Calculated properties

formula	space group	system	method	result
O₈Si₃Zr	P4̄m2, no. 115	-3% isotropic strain within the (001) plane	PBEsol	strain energy E_s 11.51 meV atom⁻¹; average in-plane stress (tensile positive) -3.004 GPa
Mn3AgN	P-4m2	-1% biaxial strain in the (001) plane	PBEsol	out-of-plane strain normal to (001) 0.557 %
MnSiO3	R-3	-	PBEsol	largest single-site spin moment (m_max) 4.346 μB
K₃O₈Ta	I4̄2m, no. 121	+0.75% isotropic strain within the (001) plane	r²SCAN+D3(BJ)-ATM	cell volume per atom 15 A^3/atom